Computed values

| compound | space group | system | method | remark | result |
|---|---|---|---|---|---|
| hydroxyl-bearing (111) face of In2O3 (bixbyite structure) with 3.4 OH per nm² in bridging sites | - | band of the O-H stretch of weakly hydrogen-bonded OH bonded to three In (the higher in wavenumber of 2 such; one mode per cell) at the reacting site after the step O-H* + HfCl4 → O-HfCl3* + HCl, 1.8 nm² cell | r2SCAN+rVV10 | not checked against measurements; the product may have lower forms | IR band intensity per simulation cell (electric field along the surface normal) 87 km/mol |
| methylated amorphous SiO2 with 2.8 Si-CH3/nm² and 1.4 OH/nm² (model of SiOCH) | - | reaction OH* + HexSH → C6H13S* + H2O (HexSH = hexanethiol), 1.45 nm² cell | HSE06-D3(BJ)//r2SCAN+rVV10 | r2SCAN+rVV10 missed its lab check on barriers; one patch of a glass that a learned potential made; the slab may have a lower form | transition-state energy relative to the adsorbed state 1.75 eV; saddle-point energy relative to the isolated reactants 0.76 eV |
| decomposition of adsorbed CHCCHO to adsorbed HCO and adsorbed CHC on the Co(0001) surface | - | - | optB88-vdW//rev-vdW-DF2 | not checked against measurements | energy of reaction with all species adsorbed separately 0.35 eV |
| CH3C(CH2)OH adsorbed on the Co/Si termination of CoSi2(110) | - | - | RPBE//rev-vdW-DF2 | the same calculation in rev-vdW-DF2 missed its lab check | adsorption energy, with more negative values meaning stronger binding -0.32 eV; formation energy w.r.t. CH4(g) + H2O(g) + H2(g) 3.40 eV |
| uncovered (111) face of rhodium | - | C atom (bonded to O, and to 3 Rh of the surface) of intact adsorbed CO, coverage 1.01 per nm² | r2SCAN ΔSCF on r2SCAN+rVV10 geometries | - | C 1s XPS peak position on a Fermi-referenced binding-energy scale calibrated with one measured line 285.24 eV |
| AlN(0001), with three F for every four top Al atoms | - | reaction Al* + F* + Sn(acac)2(g) → Al(acac)* + SnF(acac)(g) at a top Al atom (originally bonded to 3 N and 3 F), 1.33 nm² cell | rev-vdW-DF2//r2SCAN+rVV10 | not checked against measurements; the polar slab has an unscreened field | ΔE of ligand uptake -2.14 eV |
| gas-phase reaction Nb(tBu)Cl4 → NbCl4 + tBu | - | - | PBE0-D3(BJ) | - | initial-state Nb-C bond length for the ligand that is lost 2.167 angstrom; Wiberg-Mayer bond order to the leaving group (total) 0.84; relaxed force constant of the bond that breaks 139 N/m; QTAIM charge of the leaving ligand in the reactant -0.20 e; electronic dissociation energy to unrelaxed fragments 267 kJ/mol |
| O vacancy near the Si(001)/SiO2 boundary (model no. 2) | - | 1.4 Å into the Si from interface 1, total charge 0, reaction: Si-Si + H2O → Si-OH + H-Si | DFT-HSE06 | one path at one site in one model; may include a change elsewhere in the stack; not checked against measurements | forward energy barrier 1.35 eV; Ea,rev 1.30 eV; ΔE = E_final − E_initial 0.05 eV |
| interstitial H in amorphous InGaZnO4 (cooled at 270 K/ps) | - | charge -1, with H bonded to Ga at 1.67 Å, Ga at 1.81 Å, and 2.28 Å from the nearest O | DFT-r2SCAN | a learned potential made the glass; this method's wavenumbers just missed their lab check | harmonic ν_max of H 1586 1/cm; Bader charge of H -0.48 e |
| OH-terminated amorphous WO3 (4.1 groups/nm², a model for natively oxidized W) compared to OH-terminated amorphous SiO2 (4.1 groups/nm²) | - | initial uptake of (cyclopentadienyl)tris(dimethylamido)hafnium with no inhibitor, precursor at 10 Pa | transition-state theory on rev-vdW-DF2//r2SCAN+rVV10 (no better than guessing on published processes) | this method missed its lab check on sticking probabilities; first steps on ideal surfaces, not a film's selectivity; one patch of a glass that a learned potential made; the slab has a lower form; this approach missed its lab check on selectivity; uptake on oxidised W may be too high | log₁₀ of the uptake selectivity ratio, oxidized W over SiO2, at 150 °C 0.0; log₁₀ of the uptake selectivity ratio, oxidized W over SiO2, at 250 °C 0.0; log₁₀ of the uptake selectivity ratio, oxidized W over SiO2, at 350 °C 0.0 |
| Cl adsorbed on clean Al(110), coverage 13.3 nm⁻² | - | removal of one surface atom as AlCl2(g), 0.90 nm² cell | rev-vdW-DF2//r2SCAN+rVV10 | not checked against measurements; a rebuilt layer, which a real surface needn't reach; an upper bound | ΔE_rem (minimum over sites found, any ligands supplied by the surface) 2.52 eV |
| amorphous In-Zn oxide (In:Zn = 1:3) | - | O atom (bonded to 2 In and 2 Zn; 3.25 Å from the defect) at an O vacancy (charge 0; the missing O was bonded to 2 In and 2 Zn; nearest metals Zn at 1.6 Å, In at 2.0 Å, Zn at 2.2 Å, In at 2.6 Å and Zn at 2.7 Å) | DFT-r2SCAN | not checked against measurements; a learned potential made the glass; it may ionize in a larger cell; with the core hole its sign may differ | initial-state O 1s core-level binding energy shift relative to the O average in the defect-free film -0.38 eV; O 1s BE shift (initial state only, same atom, defective minus pristine) -0.08 eV |
| the gas-phase dissociative ionization e⁻ + ReO(OH) → Re(OH)⁺ + O + 2 e⁻ | - | - | PBE0-D3(BJ)//ωB97X-D3(BJ) | not checked against measurements | thermochemical threshold at 0 K 14.22 eV |
| SiBr3Cl adsorbed on the Si-terminated TiSi(210) surface (b < c < a) | - | - | optB88-vdW//rev-vdW-DF2 | the same calculation in rev-vdW-DF2 missed its lab check | adsorption energy, with more negative values meaning stronger binding -0.86 eV; formation energy (gas-phase reference states: HCl, SiH4, HBr, H2) -3.98 eV |
| Al0.75Sc0.25N (wurtzite), In content 4.17% of cation sites | - | stress-free, one quasi-random Al34Sc12In2N48 cell | DFT-r2SCAN | the same calculation in r2SCAN+rVV10 missed its lab check | thickness-mode electromechanical coupling coefficient kt² 13.3 % |
| an adatom of Cu on free-standing monolayer 1T-SnS2 | - | - | rev-vdW-DF2 | not checked against measurements | binding energy of the free neutral atom to the sheet (positive if bound) 2.96 eV |
| β-Si3N4 | - | Si–vacancy complex (Si(N)–V(N)), charge -3, spin 1/2, on the N site with 3 Si at a mean 1.74 Å and the N site with 3 Si at a mean 1.74 Å, about C1 symmetry, nucleus: Si with 3 N at 1.74 to 1.79 Å and 1 Si at 2.20 Å, 4.74 Å from the atom with the most spin | DFT-HSE06 | the isotropic part lacks core polarization | ²⁹Si principal hyperfine coupling constant (smallest in magnitude) -105 MHz; ²⁹Si A-tensor principal component of second-largest magnitude -106 MHz; ²⁹Si A-tensor eigenvalue of greatest magnitude -119 MHz |
| Si | - | Fe–H complex (Fe(i)–H(i)), charge 0, spin 3/2, about Cs symmetry | r2SCAN on HSE06 geometries | - | total spin population on the Fe atoms 2.56 electrons; total spin population on the H atoms 0.02 electrons; total spin population on the Si atoms 0.41 electrons |
| pristine (100) surface of TiN | - | reaction Ru(C6H6)(chd) → Ru(chd)* + C6H6* (Ru(C6H6)(chd) = (benzene)(1,3-cyclohexadiene)ruthenium) at a full inhibitor layer of butanethiol (bound by BuSH → C4H9S* + ½ H2; 5.6 per nm²), 1.78 nm² cell | rev-vdW-DF2//r2SCAN+rVV10 | not checked against measurements; from a constrained structure, not a true saddle; the inhibitors move aside, over an unknown barrier; the reference layer relaxed to a lower form | saddle-point energy relative to the isolated reactants 6.20 eV; shift of the transition-state energy by the inhibitor, inhibited less uninhibited surface, each at its best site 6.89 eV |
| thermal ALD of RuAl on Al-terminated RuAl(100) from Ru(CO)5, then AlCl3, then H2 | - | doses: 10 Pa for 2 s then 100 Pa for 10 s then 100 Pa for 10 s, with 5 s purges | a mean-field microkinetic model on rev-vdW-DF2 (worse than guessing on published processes) | this model missed its lab check; growth from the precursor alone may be false; the model has no sink for the precursor's carbon, so any that stays limits growth; no growth of RuAl, with solid C favoured; that may be false, as this functional puts deposition too far uphill | net growth per cycle (GPC) of Al at 100 °C 0.00 atoms/nm²; net growth per cycle (GPC) of Ru at 100 °C 0.00 atoms/nm²; net growth per cycle (GPC) of Al at 200 °C 0.00 atoms/nm²; net growth per cycle (GPC) of Ru at 200 °C 0.00 atoms/nm² |
| zinc-blende GaAs | F-43m | N on As's site next to a vacancy of As, charge 0, spin 1/2, about C1 symmetry, nucleus: Ga with 4 As at 2.45 to 2.46 Å, 4.08 Å from the atom with the most spin | DFT-HSE06 | this charge is never the stable one | Voronoi spin population of the atom 0.021 electrons; s-orbital spin population in the atom's PAW sphere 0.005 electrons; spin-up minus spin-down p occupation in the atom's PAW sphere 0.009 electrons; atomic d spin population ρd (PAW sphere) 0.003 electrons |
| CF4 adsorbed on bare C54-TiSi2(001) | - | coverage 0.64 per nm², intact | rev-vdW-DF2 | the thin slab distorts; the surface is metastable, as it has a lower form | shortest F(adsorbate)-Ti(surface) bond length 2.52 angstrom |
| β-Ga2O3 (C2/m) with Ti on 8.33% of the Ga sites (3.2×10²¹ cm⁻³) | - | periodic array of neutral dopants, site beside 6 O, at the undoped r2SCAN lattice, no spin-orbit coupling | LAK on r2SCAN geometries | not checked against measurements; one dopant per cell can't show mixed charge states | no. of free carriers per dopant (host conduction or valence band) 0.00 |
| reaction MoF6(g) + (CH3)2NNH2(g) → Mo(s) + 2 HCN(g) + 6 HF(g) | - | - | rev-vdW-DF2 | this method missed its lab check, putting depositions too far uphill | electronic reaction energy ΔEr 4.47 eV; free energy of reaction, ΔGr, at 200 °C and a partial pressure of 1 bar for each gas -0.14 eV; free energy of reaction, ΔGr, at 300 °C and a partial pressure of 1 bar for each gas -1.01 eV; free energy of reaction, ΔGr, at 400 °C and a partial pressure of 1 bar for each gas -1.89 eV |